First-principles data

## hexagonal PdTe
r²SCAN results
remark: without LO-TO splitting
top optical phonon: 167 cm⁻¹

## CaAuAl (space group P4/nmm)
PBEsol results
remark: without LO-TO splitting
top optical phonon: 282 cm⁻¹

## Ga4BNP4 (space group R3m)
PET-OMAD-S (machine-learned potential) results
remark: without LO-TO splitting
top optical phonon: 710 cm⁻¹

## rubidium sodium silver oxide RbNa2AgO2 (space group No. 58), on the lattice of RbNa2AuO2
r²SCAN results
remark: without LO-TO splitting
top optical phonon: 564 cm⁻¹

## Ag2ZnSnTe4 (space group I-42m)
r²SCAN results
remark: without LO-TO splitting
top optical phonon: 187 cm⁻¹

## Ti-Pt-In compound TiPt2In (space group No. 225)
PBEsol results
remark: without LO-TO splitting
top optical phonon: 182 cm⁻¹

## SrMnIrP2 (space group I-4m2)
r²SCAN results
remark: without LO-TO splitting
top optical phonon: 403 cm⁻¹

## SbAlPAs (space group No. 160)
r²SCAN results
remark: without LO-TO splitting
top optical phonon: 392 cm⁻¹